Relaxed structures from a DFT study of the reaction Sc(acac)3* + H* → Sc(acac)2* + Hacac* on Al/Sc-terminated Al3Sc(111) precovered with 6.9 H per nm²

They can include metastable forms and reference structures, such as a clean host or a free molecule. Learned potentials proposed many of the starting structures, and made any amorphous part.

A slab (Al84H14Sc28), relaxed in rev-vdW-DF2 with the first 56 atoms held:
126
Lattice="15.3199 0 0 -7.66 13.2674 0 0 0 27.5" pbc="T T F"
Sc 0 0 6
Al 7.66 0 6
Al 2.736 0.948 6
Al 10.396 0.948 6
Sc 5.471 1.895 6
Al 13.131 1.895 6
Al 0.547 2.843 6
Al 8.207 2.843 6
Al 3.283 3.791 6
Sc 10.943 3.791 6
Al -1.641 4.738 6
Al 6.019 4.738 6
Sc 1.094 5.686 6
Al 8.754 5.686 6
Al -3.83 6.634 6
Al 3.83 6.634 6
Al -1.094 7.581 6
Sc 6.566 7.581 6
Al 1.641 8.529 6
Al 9.301 8.529 6
Sc -3.283 9.477 6
Al 4.377 9.477 6
Al -0.547 10.424 6
Al 7.113 10.424 6
Al -5.471 11.372 6
Sc 2.189 11.372 6
Al -2.736 12.32 6
Al 4.924 12.32 6
Al 6.019 0.316 8.364
Al 13.678 0.316 8.364
Al 1.094 1.264 8.364
Sc 8.754 1.264 8.364
Al 3.83 2.211 8.364
Al 11.49 2.211 8.364
Sc -1.094 3.159 8.364
Al 6.566 3.159 8.364
Al 1.641 4.107 8.364
Al 9.301 4.107 8.364
Sc 4.377 5.054 8.364
Al 12.037 5.054 8.364
Al -0.547 6.002 8.364
Al 7.113 6.002 8.364
Al 2.189 6.95 8.364
Sc 9.848 6.95 8.364
Al -2.736 7.897 8.364
Al 4.924 7.897 8.364
Sc 0 8.845 8.364
Al 7.66 8.845 8.364
Al -4.924 9.793 8.364
Al 2.736 9.793 8.364
Al -2.189 10.74 8.364
Sc 5.471 10.74 8.364
Al 0.547 11.688 8.364
Al 8.207 11.688 8.364
Sc -4.377 12.636 8.364
Al 3.283 12.636 8.364
Sc 12.029 0.627 10.717
Al -0.539 1.563 10.731
Sc 2.193 2.542 10.732
Al 9.863 2.542 10.743
Al 4.929 3.474 10.74
Al -0.001 4.426 10.739
Sc 7.656 4.422 10.721
Sc -2.185 6.317 10.73
Al 8.205 7.266 10.732
Al -4.369 8.213 10.74
Sc 3.273 8.223 10.721
Al 6.03 9.147 10.734
Sc 8.766 10.11 10.731
Sc -1.098 12 10.714
Al 6.586 12.02 10.731
Al -6.03 12.963 10.734
Al 4.387 0.63 10.77
Al 7.113 1.566 10.771
Al 12.587 3.485 10.77
Al 2.754 5.395 10.765
Al 10.411 5.374 10.768
Al 5.462 6.333 10.764
Al 0.533 7.27 10.762
Al -1.62 9.159 10.8
Al 1.075 10.09 10.806
Al 3.838 11.038 10.779
Al -3.82 11.082 10.761
Al 1.623 12.938 10.772
Sc 0.013 0.005 13.128
Al 2.78 0.915 13.137
Al 10.33 0.937 13.127
Al 13.149 1.917 13.103
Sc 5.458 1.955 13.131
Al 8.205 2.791 13.127
Al 0.484 2.864 13.136
Sc 10.936 3.775 13.137
Al 3.317 3.879 13.134
Al 5.966 4.795 13.125
Sc 1.097 5.656 13.104
Al 8.792 5.702 13.098
Sc 6.619 7.593 13.119
Al 9.344 8.474 13.131
Sc -3.331 9.491 13.106
Al 7.058 10.437 13.135
Al -5.405 11.432 13.139
Sc 2.22 11.368 13.142
Al 4.944 12.295 13.097
Al -1.605 4.73 13.22
Al -3.837 6.67 13.222
Al 1.568 8.505 13.237
Al 4.427 9.456 13.203
Al 3.824 6.681 13.259
Al -1.117 7.582 13.278
Al -0.57 10.416 13.277
Al -2.715 12.337 13.299
Al -0.016 13.254 13.299
H 13.547 0.362 14.137
H 1.188 1.4 14.137
H 11.543 2.059 14.135
H 3.681 2.312 14.136
H 6.647 3.325 14.131
H 1.705 3.966 14.122
H 9.151 4.139 14.136
H 7.194 5.875 14.124
H 7.814 8.941 14.134
H 2.801 9.684 14.147
H -5.087 9.842 14.127
H 8.263 11.546 14.131
H 3.441 12.71 14.138
H 12.104 5.12 14.166
